DFT results

crystal	space group	method	result
MgSnN$_2$	R3m, No. 160	PET-OMAD-S (machine-learned potential)	VRH shear modulus G 56.06 GPa; Young's modulus (Voigt–Reuss–Hill average) 145.5 GPa; elastic stiffness c11 220.8 GPa; elastic stiffness c12 86.50 GPa; elastic stiffness c13 60.68 GPa; elastic stiffness c33 222.4 GPa
Ti$_6$CN$_5$	P2/m, No. 10	PET-MAD-S 1.6 (machine-learned potential)	VRH shear modulus G 159.6 GPa; Young's modulus (Voigt–Reuss–Hill average) 394.6 GPa